{"compound": "Ga₂Te₂Se", "system": "freestanding sheet", "method": "DFT-HSE06", "calculated E_g [eV]": 1.28}
{"compound": "ZrSi₃O₈", "space_group": "P4̄m2, No. 115", "method": "DFT-PBEsol", "average electron effective mass [mₑ]": 0.73}